We ran r²SCAN on a Ga atom (bonded to 4 O; 3.81 Å from the defect) at an O vacancy holding one H (charge +1; as H on metal; the missing O was bonded to 3 In; nearest metals In at 2.1 Å, In at 2.1 Å, In at 2.2 Å, Zn at 2.9 Å and Ga at 3.4 Å) in amorphous InGaZnO4 generated with a cooling rate of 3 K/ps (remark: such values missed their lab check; a learned potential made the glass) and found that its C_Q (e²qQ/h) of ⁷¹Ga is -18.1 MHz and its quadrupolar asymmetry parameter ηQ is 0.71.